Si–O bond cleavage by aqueous F⁻ in the low-k organosilicate cluster model Si(CH$_3$)(OH)$_2$-OSiH$_3$, 3 extra explicit H2O, [etchant] = 1 M, associative pathway | DLPNO-CCSD(T)/CBS//B3LYP-D4 plus ωB97M-V/SMD solvation (remark: this method missed its lab check) | relative Gibbs energy of the pre-reactive complex (25 °C, separated reactants as zero): 23.7 kJ mol⁻¹ | Gibbs free energy of the first transition state (Si-F bond formation) relative to the separated reactants at 25 °C: 63.3 kJ mol⁻¹ | Gibbs free energy change for forming the intermediate adduct from the separated reactants at 25 °C: 43.7 kJ mol⁻¹ | G$_{rel}$(TS2) at 25 °C (Si–O bond rupture, isolated reactants = 0): 67.0 kJ mol⁻¹ | ΔG$_{PC}$ relative to isolated reactants (T = 25 °C): 35.6 kJ mol⁻¹